transition-state theory on optB88-vdW//r2SCAN+rVV10 run on pristine TiN(100), reaction [C4H9S]* + ZnEt2 → Et* + [C4H9S]ZnEt (ZnEt2 = diethylzinc) at a full inhibitor layer of butanethiol (bound by BuSH → C4H9S* + ½ H2; 5.6 per nm²), surface cell area 1.78 nm², p = 10 Pa (remark: not checked against measurements; from a constrained structure, not a true saddle; the products lie above the transition state; the reference layer relaxed to a lower form; the top may be a constrained point on the way into the layer; with estimated vibrations) finished: log10 of the reaction probability per collision (250 °C) = -21.0
transition-state theory on HSE06-D3(BJ)//r2SCAN+rVV10 run on amorphous SiO2 with 4.1 F per nm², reaction Ru(PhEt)(Et-chd) → Ru(PhEt)* + Et-chd (Ru(PhEt)(Et-chd) = (1-ethyl-1,4-cyclohexadiene)(ethylbenzene)ruthenium), 1.45 nm² cell, gas at 10 Pa (remark: r2SCAN+rVV10 missed its lab check on sticking probabilities; a higher saddle may lie on the way; a lower path may exist; a structure isn't fully relaxed; an unconfirmed saddle; an upper limit; one patch of a glass that a learned potential made; the slab has a lower form) finished: log10 of the reaction probability per collision (250 °C) = -24.3
transition-state theory on rev-vdW-DF2//r2SCAN+rVV10 run on amorphous Al2O3 with 7.2 OH per nm², reaction O-H* + GaCl3 → O-GaCl2* + HCl at a full inhibitor layer of (dimethylamino)trimethylsilane (bound by SiMe3(NMe2) + H* → SiC3H9* + C2H7N; 2.7 per nm²), less one molecule per cell,, 1.11 nm² cell, gas at 10 Pa (remark: not checked against measurements; from a constrained structure, not a true saddle; one patch of a glass that a learned potential made; the slab has a lower form; the true top may be higher; with estimated vibrations) finished: log10 of the reaction probability per collision (250 °C) = 0.0
transition-state theory on rev-vdW-DF2//r2SCAN+rVV10 run on clean Mo(110), reaction MoCl5 → MoCl5* (between the inhibitors) at a full inhibitor layer of hexanethiol (bound by HexSH → C6H13S* + ½ H2; 5.9 per nm²), less one molecule per cell,, surface cell area 1.54 nm², p = 10 Pa (remark: not checked against measurements; from a constrained structure, not a true saddle; the inhibitors move aside, over an unknown barrier; the reference layer relaxed to a lower form; the top may be a constrained point on the way into the layer; with estimated vibrations) finished: log10 of the reaction probability per collision (400 °C) = -1.1